DFT results

SiH3Br adsorbed on the Mo(111) surface | optB88-vdW//rev-vdW-DF2 (remark: the same calculation in rev-vdW-DF2 missed its lab check on binding energies) | adsorption free energy in the harmonic approximation at 200 °C and 10 Pa: -0.88 eV | adsorption free energy in the harmonic approximation at 300 °C and 10 Pa: -0.63 eV | adsorption free energy in the harmonic approximation at 400 °C and 10 Pa: -0.40 eV